Computed values

Task: estimate the DFT (r2SCAN) result for hexagonal CuBaSb (space group P6₃/mmc, No. 194).
Answer: formation enthalpy -0.84 eV atom⁻¹

Q: What does r²SCAN+D4 give for Hg4As2ICl (space group Pmma)?
A: The formation enthalpy is -0.25 eV atom⁻¹.

Task: estimate the DFT (PBEsol) result for LiPt2Zn (space group Fm-3m).
Answer: formation enthalpy -0.57 eV atom⁻¹

Q: What does DFT (r2SCAN) give for tetragonal VTaCu₆Se₈ (space group P4̄m2, No. 115)?
A: The formation enthalpy is -0.59 eV atom⁻¹.